ditantalum nitride (#162), one Br atom captured by the N monovacancy, symmetry-distinct N site of lowest energy, 6 Br–Ta and 3 Br–N contacts / PBEsol on rescaled r2SCAN geometries (remark: not checked against measurements; the lowest interstitial has a host atom off its site, which may take a high barrier to reach; in the undisturbed crystal it would dissolve less, bind to vacancies more strongly and perhaps move faster; the small cell strains the interstitial, raising its energy) / binding energy of interstitial Br to the vacancy (positive if they attract, without zero-point energy): 2.39 eV / binding energy of interstitial Br to the vacancy (positive if they attract, with zero-point energy from r2SCAN): 2.38 eV
trinickel aluminide (#221), one Br atom captured by the Ni monovacancy, Br coordinated by 8 Ni and 4 Al / r2SCAN+rVV10 on rescaled r2SCAN geometries (remark: not checked against measurements; run without spin, though r2SCAN would give the crystal moments; the small cell strains the interstitial, raising its energy) / binding energy of interstitial Br to the vacancy (positive if they attract, without zero-point energy): 4.79 eV / binding energy of interstitial Br to the vacancy (positive if they attract, with zero-point energy from r2SCAN): 4.82 eV